DFT results

formula & space group & functional & remark & maximum local magnetic moment [Bohr magnetons] & magnetization [T] & abs((N_↑ − N_↓)/(N_↑ + N_↓)) at E$_F$ [%] \\
\hline
Th$_3$LaC$_4$ & Cm & r²SCAN+rVV10 & the magnetic order is undecided & 0.09 & 0.05 & 26 \\